| crystal | symmetry | theory | remark | BaTiO<sub>3</sub>–SrTiO<sub>3</sub> mixing energy (R3m endmembers as reference) [meV/atom] |
|---|---|---|---|---|
| BaSrTi<sub>2</sub>O<sub>6</sub> | #160 | PET-MAD-S 1.6 (machine-learned potential) | doubtful: the cell and its end members may not have kept one structure | 9.581 |